Q: What does HSE06 give for the complex formed by a F-on-N substitution and a B-on-Ga substitution in hexagonal GaN (charge +1, spin 1/2, about C1 symmetry, nucleus: F with 2 Ga at 1.95 to 1.97 Å, part of the defect, 2.59 Å from the atom with the most spin) (remark: this charge is never the stable one; in a test radical the isotropic part was over 25% off the all-electron value)?
A: The smallest-magnitude ¹⁹F HFC tensor principal component is 1220 MHz, the ¹⁹F hyperfine A-tensor eigenvalue with the second-largest absolute value is 1227 MHz, the ¹⁹F principal hyperfine coupling constant (largest in magnitude) is 1515 MHz and the core-electron contribution A<sub>1c</sub> to the ¹⁹F Fermi contact term is -36.4 MHz.

Q: What does harmonic transition-state theory on r²SCAN+rVV10//rev-vdW-DF2 give for the reaction NH3* + Cl* → NH2* + HCl* on Al/Cu-terminated η2-CuAl(001) (axes b < c < a) (remark: the same calculation in rev-vdW-DF2 missed its lab check on barriers; a lower minimum lies just before the saddle)?
A: The log10 of the forward reaction rate per site in s⁻¹ at unit coverages and 200 °C is -7.1, the log10 of the forward reaction rate per site in s⁻¹ at unit coverages and 300 °C is -3.7 and the log10 of the forward reaction rate per site in s⁻¹ at unit coverages and 400 °C is -1.3.

Task: estimate the PBEsol on HSE06 geometries result for the complex formed by interstitial O and a Ti-on-Hf substitution in baddeleyite-type HfO<sub>2</sub> (charge +1, spin 1/2, about C1 symmetry, nucleus: O with 1 O at 1.36 Å and 3 Hf at 2.17 to 2.75 Å, part of the defect and with the most spin) (remark: the sign means little, as η is near 1).
Answer: e²qQ/h for ¹⁷O 12.3 MHz

Q: What does r²SCAN ΔSCF on r²SCAN+rVV10 geometries give for an As atom (bonded to 3 N, and to Cu of the surface) of intact adsorbed As(NMe2)3 on Cu(111) (clean surface) (coverage 1.14 per nm²) (remark: not checked against measurements)?
A: The core-level As 3d5/2 binding-energy shift (relative to As bonded to 3 N in gaseous As(NMe2)3, after adding the adsorbate-free surface's work function) is -0.05 eV, the initial-state part of the As 3d5/2 shift (relative to As bonded to 3 N in gaseous As(NMe2)3, after adding the adsorbate-free surface's work function) is 2.48 eV and the final-state (screening) part of the As 3d5/2 shift (relative to As bonded to 3 N in gaseous As(NMe2)3, after adding the adsorbate-free surface's work function) is -2.53 eV.

Q: What does r²SCAN+rVV10//rev-vdW-DF2 give for Ni(CO)<sub>4</sub> on the Ni-precovered (7.8 atoms nm⁻²), Ni/Si-terminated NiSi(111) surface (1.16 nm² cell) (remark: the same calculation in rev-vdW-DF2 missed its lab check on clean surfaces; an adsorbed state may be short-lived; it may split as it lands)?
A: The adsorption energy E<sub>ads</sub> (negative = bound) is -3.18 eV.

Task: estimate the HSE06 on r²SCAN geometries result for the 24 Zn atoms in amorphous In-Zn-O with In:Zn = 2:1 (defect-free, quenched sample 8) (remark: such values missed their lab check; a learned potential made the glass).
Answer: overall mean magnitude of the ⁶⁷Zn NMR quadrupolar coupling C_Q 20.6 MHz, mean absolute ⁶⁷Zn C_Q of the 19 ZnO4 sites 21.0 MHz and mean absolute ⁶⁷Zn C_Q of the 5 ZnO5 sites 18.7 MHz

Q: What does PBEsol give for HfO<sub>2</sub>:Nd (Pca2₁, 6.25% cation-site substitution, 1.56% of O sites vacant for charge balance) ((111) film at 0% biaxial strain, one quasi-random Hf30Nd2O63 cell, uniform polarization reversal with the polar and spacer layers swapping roles) (remark: the same calculation in r2SCAN+rVV10 missed its lab check; real films switch at far lower fields)?
A: The E<sub>c</sub> (intrinsic, max. path slope, forward) is 13.3 MV/cm and the intrinsic coercive field from the maximum slope of the switching path, backward is 8.1 MV/cm.

Q: What does r2SCAN give for an O atom (bonded to 4 In; 3.97 Å from the defect) at interstitial H (charge +1; as a hydroxyl; nearest metals In at 2.5 Å, In at 2.7 Å, In at 2.7 Å, In at 2.8 Å and In at 2.9 Å) in amorphous In-Ga oxide (In:Ga = 2:1) (remark: not checked against measurements; a learned potential made the glass; without the cell's charged background, about 0.2 eV higher per unit of positive charge; with the core hole its sign may differ)?
A: The initial-state O 1s core-level binding energy shift relative to the O average in the defect-free film is 0.23 eV and the O 1s BE shift (initial state only, same atom, defective minus pristine) is 0.09 eV.

Task: estimate the rev-vdW-DF2 result for a lone Fe ad-atom directly on TiC(100), with no layer in between (remark: the same calculation in r2SCAN+rVV10 missed its lab check on metal adatoms).
Answer: adsorption energy relative to the free atom (negative = bound) -3.310 eV

Q: What does PBEsol ΔSCF on r²SCAN+rVV10 geometries give for a Cl atom (bonded to Ta; Cl-Ta 2.32 Å; one of 4 alike) of intact adsorbed TaCl5 on α-cristobalite SiO2(101) with 4.9 F per nm² (coverage 0.61 per nm²) (remark: not checked against measurements)?
A: The Cl 2p3/2 CLS relative to gas-phase TaCl<sub>5</sub> (Cl bonded to Ta, averaged over 5 atoms) is -0.94 eV.

Task: estimate the HSE06 result for N_O near the a-SiO<sub>2</sub>/a-InGaZnO<sub>4</sub> interface (2.5 Å into the amorphous InGaZnO4 from interface 1, at a site bonded to 1 Ga + 1 In + 1 Zn) (remark: one site in one model; a metastable level; the glass itself may hold the carrier; a nearby site is lower; a lower state of another sort isn't counted; includes a wider rearrangement of the stack; not converged with the cell's size; an unsure charge correction; its depth differs with its charge; this method missed its lab check).
Answer: thermodynamic transition level ε(+5/+4) relative to the valence band maximum of amorphous InGaZnO<sub>4</sub> 1.96 eV, (+5/+4) charge transition level below the CBM of amorphous InGaZnO<sub>4</sub> 0.66 eV, thermodynamic transition level ε(+5/+4) relative to the valence band maximum of amorphous SiO<sub>2</sub> 2.34 eV and (+5/+4) charge transition level below the CBM of amorphous SiO<sub>2</sub> 5.14 eV

Q: What does G0W0@r²SCAN + r²SCAN relaxation energies give for W on Zr's site in monoclinic ZrO2 (P21/c) (remark: spin-orbit coupling matters here, and is left out; less sure for a partly filled d or f shell; a charge may not be stable; an unsure finite-size correction; the host's gap may be too narrow; not converged with the cell's size; not checked against measurements)?
A: The charge-state transition level (-3/-4) referenced to the VBM is 5.32 eV.